Calculated properties

According to PBEsol, Li<sub>2</sub>TaNbO<sub>6</sub> (space group #25) has an average electron effective mass of 0.54 m0.
At the LDA level, TiNi<sub>3</sub>GeSi<sub>3</sub> (space group #6) shows a computed band gap of 0.00 eV.